First-principles data

## KNaSn2F6 (#146)
hybrid DFT (HSE06) results
theoretical energy band gap: 5.08 eV

## YScCS (R3m)
hybrid DFT (HSE06) results
theoretical energy band gap: 0.38 eV

## CsRbGeO3 (#12)
hybrid DFT (HSE06) results
theoretical energy band gap: 5.09 eV

## La3GeS6 (Cmc21)
hybrid DFT (HSE06) results
theoretical energy band gap: 0.59 eV

## Sc7GaS5 (#63)
hybrid DFT (HSE06) results
theoretical energy band gap: 0.00 eV

## Cs3Li2ScBr8 (#164)
r2SCAN+rVV10 results
theoretical energy band gap: 2.55 eV

## PaTiO4Cl (#12)
hybrid DFT (HSE06) results
theoretical energy band gap: 4.01 eV

## C30H18N6 (#2)
hybrid DFT (HSE06) results
theoretical energy band gap: 2.85 eV

## CuMnI4 (#82)
r2SCAN+U+rVV10 results
theoretical energy band gap: 0.00 eV

## Zr6CCl14 (#64)
hybrid DFT (HSE06) results
theoretical energy band gap: 1.92 eV

## InGaBi2 (C2/m)
hybrid DFT (HSE06) results
theoretical energy band gap: 0.00 eV

## SrAl2TiO6 (C2/c)
hybrid DFT (HSE06) results
theoretical energy band gap: 5.80 eV

## C18H30CoN8O10 (#2)
hybrid DFT (HSE06) results
theoretical energy band gap: 3.57 eV

## Mg16AgZn12 (#8)
DFT (r2SCAN) results
theoretical energy band gap: 0.00 eV

## KGaZrBr6 (#163)
hybrid DFT (HSE06) results
theoretical energy band gap: 2.91 eV

## TmAcNpO6 (P-31c)
hybrid DFT (HSE06) results
remark: 4f levels left out
theoretical energy band gap: 3.93 eV

## CsMgMoCl6 (#149)
r2SCAN+U+rVV10 results
theoretical energy band gap: 3.89 eV

## VAsO4 (#14)
hybrid DFT (HSE06) results
theoretical energy band gap: 2.99 eV

## IrNb3S8 (#15)
hybrid DFT (HSE06) results
theoretical energy band gap: 0.00 eV

## C2H3CuN4S (P21/c)
hybrid DFT (HSE06) results
theoretical energy band gap: 3.52 eV

## Li3ScU2S6 (#12)
DFT (r2SCAN) results
theoretical energy band gap: 0.00 eV

## SrAg4In8 (#139)
DFT (r2SCAN) results
theoretical energy band gap: 0.00 eV

## PbCu2(SeO3)3 (P-1)
hybrid DFT (HSE06) results
theoretical energy band gap: 3.36 eV

## SrCaO2 (I41/amd)
hybrid DFT (HSE06) results
theoretical energy band gap: 5.02 eV

## Mg2In7 (#162)
DFT (r2SCAN) results
theoretical energy band gap: 0.00 eV

## Li4TeO5 (#2)
GW (G0W0 from r2SCAN) results
theoretical energy band gap: 6.12 eV

## CaRh6Sb3As (#187)
DFT (r2SCAN) results
theoretical energy band gap: 0.00 eV

## Mg3GaAs3 (Pnma)
hybrid DFT (HSE06) results
theoretical energy band gap: 0.88 eV

## Pu2O3 (#206)
DFT (r2SCAN) results
theoretical energy band gap: 0.19 eV

## CaGeVO5 (C2/c)
hybrid DFT (HSE06) results
theoretical energy band gap: 2.41 eV

## FrEuZnTe3 (#63)
hybrid DFT (HSE06) results
theoretical energy band gap: 0.00 eV

## PdAuSn6 (C2/m)
DFT (r2SCAN) results
theoretical energy band gap: 0.00 eV